DFT results

At the r2SCAN meta-GGA level, CaIrO3-type Ga2O3 (Cmcm) (remark: doubtful: it includes the strain energy of another functional's geometry) shows an energy relative to the R-3c phase of 262.9 meV per atom. At the PBE+U level, CuNbO3 (R3c) (remark: doubtful: it includes the strain energy of another functional's geometry) shows an energy relative to the R-3c phase of -5.54 meV per atom. According to LDA (VWN), tetragonal LAO (I4/mcm) (remark: doubtful: it includes the strain energy of another functional's geometry) has an energy relative to the R-3c phase of -0.26 meV per atom. According to rigid-ion Morse (force field), rhombohedral scandia (R-3) has an energy relative to the R-3c phase of 97.79 meV per atom. At the DFT (PBEsol) level, ilmenite-type LiNbO3 (R-3) (remark: doubtful: it includes the strain energy of another functional's geometry) shows an energy relative to the R-3c phase of -5.15 meV per atom. At the DFT (PBEsol) level, rhombohedral aluminum oxide (R-3) shows an energy relative to the R-3c phase of 73.87 meV per atom. At the r2SCAN meta-GGA level, orthorhombic yttrium orthoaluminate (Imma) (remark: doubtful: it includes the strain energy of another functional's geometry) shows an energy relative to the R-3c phase of -1.32 meV per atom. At the r2SCAN meta-GGA level, orthorhombic lanthanum gallate (Imma) (remark: doubtful: it includes the strain energy of another functional's geometry) shows an energy relative to the R-3c phase of 0.18 meV per atom. At the MACE-MPA-0 (machine-learned potential) level, LaFeO3 (Pm-3m) shows an energy relative to the R-3c phase of 90.30 meV per atom. According to DFT (PBEsol), orthorhombic indium(III) oxide (Pbcn) has an energy relative to the R-3c phase of 14.30 meV per atom.